With r2SCAN on HSE06 geometries, we obtain for Os on Al's site in wurtzite AlN [P63mc] (charge -2, spin 3/2, about C3v symmetry, nucleus: N with 3 Al at 1.83 Å and 1 Os at 2.21 Å, 2.21 Å from the atom with the most spin, mean of 3 alike) (remark: in a test radical the isotropic part was over 25% off the all-electron value) an isotropic ¹⁴N hyperfine coupling a of 6.84 MHz and an axial ¹⁴N hyperfine coupling b (A∥ = a + 2b) of 0.76 MHz.
With PBEsol on HSE06 geometries, we obtain for a complex of a C-on-N substitution and a Si-on-B substitution (CN–SiB) in hexagonal boron nitride (at the measured lattice, charge +1, spin 1/2, about Cs symmetry, nucleus: N with 2 B at 1.44 to 1.45 Å and 1 Si at 1.67 Å, 2.76 Å from the atom with the most spin, mean of 2 alike) an isotropic ¹⁴N hyperfine coupling a of 1.37 MHz, an axial ¹⁴N hyperfine coupling b (A∥ = a + 2b) of 1.26 MHz, a quadrupole coupling eQVzz/h of ¹⁴N of -1.17 MHz and a net spin on the atom (in its Voronoi cell) of 0.021 electrons.
With DD-PBE0 on HSE06 geometries, we obtain for a complex of a Zn-on-Ga substitution and a vacant N site (ZnGa–VN) in wurtzite gallium nitride (charge +1, spin 1/2, about Cs symmetry, nucleus: N with 4 Ga at 1.90 to 1.98 Å, 1.9 Å from the atom with the most spin, mean of 2 alike) (remark: this charge is never the stable one) an isotropic ¹⁴N hyperfine coupling a of 5.82 MHz, an axial ¹⁴N hyperfine coupling b (A∥ = a + 2b) of 1.71 MHz, a quadrupole coupling eQVzz/h of ¹⁴N of 0.55 MHz and a net spin on the atom (in its Voronoi cell) of 0.034 electrons.